OH-terminated α-cristobalite SiO2(101) with 4.9 OH nm⁻² as single silanols, reaction O-H* + SnI4 → O-SnI3* + HI (first ligand exchange), 1.63 nm² cell; rev-vdW-DF2//r2SCAN+rVV10 (remark: not checked against measurements); reactant Ead (negative for exothermic adsorption) -0.65 eV; ΔE from infinitely separated reactants to infinitely separated products 0.47 eV; reaction energy from isolated reactants to adsorbed products (before desorption) 0.11 eV; E_des of the gas-phase product 0.36 eV
Ge(001)-2x1:H, reaction AsH3(g) + H* → AsH2* + H2(g) (exchange with a surface group; the two bonds swap partners) at a surface Ge atom, 2.56 nm² cell; ωB97M-V//r2SCAN+rVV10 with a CCSD(T) cluster correction (remark: not checked against measurements); pre-reaction adsorption energy, negative when bound -0.27 eV; reaction energy after desorption of the gaseous product, relative to the separated reactants -0.50 eV; reaction energy from separated reactants to adsorbed products, before desorption -0.53 eV; desorption energy of the gas-phase product 0.04 eV
Si(111) with one F on each top Si atom, etch step (*Si)2SiF2 + Br(g) → (*Si)SiBrF2 + *Si• (Br• breaking the Si-Si back bond; once the site has reacted with 1 F2), 1.15 nm² cell; RPBE//r2SCAN+rVV10 (remark: not checked against measurements; an adsorbed atom starts beneath the surface; without the halogen atom's spin-orbit coupling); binding energy of the reactant on the surface before reaction (negative if bound) 0.14 eV